DFT results

When the transition structure for RhH(PH2)Cl(PF3) formation from RhCl(PF3) and PH3 by gas-phase oxidative addition (triplet path) is calculated with ωB97X-D3(BJ), the unsigned imaginary frequency νi is 290 1/cm, the Hirshfeld charge of the first reactant fragment is -0.09 e and the Nα − Nβ on the first reactant fragment is 1.31.
When the transition state of the gas-phase protolysis Ru(CH3)Cp(CO)2 + HBr → RuCpBr(CO)2 + CH4 (singlet path, step 1 of 2) is calculated with ωB97X-D3(BJ), the unsigned imaginary frequency νi is 1202 1/cm, the internuclear distance R(Ru–H) of the additional bond between the two reactant fragments is 2.04 angstrom, the bond order (Mayer) of the additional Ru···H bonding interaction between the reactants is 0.15 and the Hirshfeld charge of the first reactant fragment is 0.39 e.
We ran ωB97X-D3(BJ) on the first-order saddle point on the gas-phase protolysis pathway from Ga(CH3)F2 + HF to GaF3 + CH4 (singlet path) and found that its unsigned imaginary frequency νi is 1158 1/cm, its internuclear distance R(Ga–H) of the additional bond between the two reactant fragments is 1.84 angstrom, its bond order (Mayer) of the additional Ga···H bonding interaction between the reactants is 0.12 and its Hirshfeld charge of the first reactant fragment is 0.07 e.
When the transition state of the gas-phase oxidative addition Rh(hfac)(CO) + HCl → RhH(hfac)Cl(CO) (singlet path, step 1 of 2; hfac: hexafluoroacetylacetonate) is calculated with ωB97X-D3(BJ), the unsigned imaginary frequency νi is 355 1/cm and the Hirshfeld charge of the first reactant fragment is -0.11 e.